Computed values

At the DFT (PBEsol) level, Ta3Fe [Pm-3n, cubic] shows a Poisson's ratio (Hill average) of 0.312, a longitudinal speed of sound in a polycrystal of 4.822 km/s, a transverse speed of sound in a polycrystal of 2.521 km/s and an elastic Debye temperature of 334.3 K.